DFT results

- cubic CaSO4(110) (F-43m), film 9.1 angstroms in thickness: WC CBM depth below vacuum 2.44 eV
- monoclinic Na5Cl3Br2(001) (C2/m), film 12.8 angstroms in thickness: DFT (PBE) CBM depth below vacuum 2.12 eV
- AlCl3, neutral Al-on-Cl antisite in a sheet, simulation box of 32 atoms: DFT (PBEsol) (remark: doubtful) CBM depth below vacuum 3.34 eV
- monoclinic CdTiCl6 (C2), freestanding sheet, 2L: PBE+D3(BJ) CBM depth below vacuum 5.78 eV
- cubic K3Sb(110) (Fm-3m), film 5.9 angstroms in thickness: DFT (PBEsol) CBM depth below vacuum 2.02 eV; vs measured: K3Sb (cubic, Fm-3m): electron affinity 0.9 eV (p-type photocathode)
- diamond (C), (111) surface, H-terminated 18.6 Å slab: DFT-LDA CBM depth below vacuum 1.02 eV
- Na2O (Fm-3m), (111) surface, 19.2 Å film: DFT (PBEsol) CBM depth below vacuum 1.39 eV
- rhombohedral ZnGaPS(11-20) (R3m), film 5.7 angstroms in thickness: DFT (PBE) CBM depth below vacuum 4.48 eV
- orthorhombic BaSrF2Cl2(110) (Imma), film 8.6 angstroms in thickness: DFT (PBE) CBM depth below vacuum 1.37 eV
- monoclinic HfGeO4(001) (P2/c), film 4.9 angstroms in thickness: DFT (PBEsol) CBM depth below vacuum 3.15 eV
- cubic InN(110), film 12.5 angstroms in thickness: PBE+rVV10L CBM depth below vacuum 4.86 eV; vs measured: InN (P63mc): electron affinity 5.8 eV (approximate value)
- tetragonal BaCdPF(100) (P4/nmm), film 13.1 angstroms in thickness: r2SCAN+D3(BJ) CBM depth below vacuum 2.30 eV